Calculated properties

Formula; Symmetry; Case; Method; Remark; A_iso(⁷⁵As) [MHz]; ⁷⁵As anisotropic HFCC (A∥ − A_iso)/2 [MHz]
alpha-quartz silicon dioxide; P3_221; arsenic-on-silicon substitution paired with a vacant oxygen site, charge 0, spin 1/2, about C1 symmetry, nucleus: As with 3 O at 1.77 to 1.78 Å, part of the defect, 2.93 Å from the atom with the most spin; r2SCAN on HSE06 geometries; "the isotropic part lacks core polarization; in a test radical the isotropic part was over 25% off the all-electron value"; 1687; 43.7